First-principles data

compound & space group & theory & remark & result & lab value \\
\hline
BaCu4Al8 & I4/mmm & r2SCAN+rVV10 & - & {001} Wulff area fraction 0.9 % & - \\
CuPt-ordered InGaP2 & R3m & evGW0 from r2SCAN & - & minimum direct band gap (evGW0) 1.67 eV & band gap 1.8 eV (spontaneously ordered sample, approximate value) \\
Al2Te3 & Cc & HSE & - & calculated direct gap E_g^dir 2.26 eV; calculated E_g (with SOC) 1.99 eV & Al2Te3 (phase not stated): band gap 2.4 eV; Al2Te3 (wurtzite, P63mc): optical gap 2.2 eV (300 K) \\
Zr5Co4Ni & P4/mmm & r²SCAN & - & minimum site-exchange energy of two unlike atoms 0.13 eV & - \\
InSbSe & P2_1/m & r2SCAN+rVV10 & - & decomposition energy ΔE_d (compound minus competing phases) -9 meV atom⁻¹ & - \\
Y3MnNi8 & R3m & r²SCAN & - & formation energy per atom -0.34 eV atom⁻¹ & - \\
Mo2NiP & I-42m & r²SCAN & - & formation energy per atom -0.29 eV atom⁻¹ & - \\
(010)-oriented Ag2HgGeSe3S surface & Cm & RPBE & relaxed again to a volume 11% larger than its try's & RPBE ΔE_ads(*H) 0.52 eV & - \\
CuSc16Ge7Se32 & P-43m & HSEsol & - & net spin moment 0.00 μ_B/atom & - \\
CaYIO6 & P-31c & DD-r2SCANH with spin-orbit coupling & - & calculated band gap 6.31 eV & - \\
Sb3Te2Se2 & C2/m & r2SCAN+rVV10, with faces that a learned potential relaxed and DFT didn't & - & formation energy of a 5 nm nanoparticle from MLIP-relaxed slabs (no DFT relaxation) -0.050 eV atom⁻¹ & - \\
Ag2HgSiTe3Se & Cm & r2SCAN+rVV10 & - & net spin moment 0.00 μ_B/atom & - \\